uncovered (0001) face of ruthenium, C atom (in C6H14NSi; bonded to H, N and 2 C; one of 2 alike) of reacted SiH3(NiPr2) (split into C6H14NSi (on Ru) and 3 × H (on Ru)), θ = 0.99 nm⁻² | r²SCAN ΔSCF on r²SCAN+rVV10 geometries (remark: not checked against measurements; other products may be lower) | initial-state part of the C 1s shift (relative to C bonded to H, N and 2 C in gaseous SiH3(NiPr2), after adding the adsorbate-free surface's work function) 1.05 eV
bare TiN(100) surface, C atom (in C4H12NSi; bonded to 3 H and N; one of 2 alike) of the adsorbed product of the step SiMe2(NMe2)2 → SiMe2(NMe2)* + NMe2*, θ = 0.86 nm⁻² | r²SCAN ΔSCF on r²SCAN+rVV10 geometries (remark: not checked against measurements; the product may have lower forms) | initial-state part of the C 1s shift (relative to C bonded to 3 H and N in gaseous SiMe2(NMe2)2, after adding the adsorbate-free surface's work function) 0.15 eV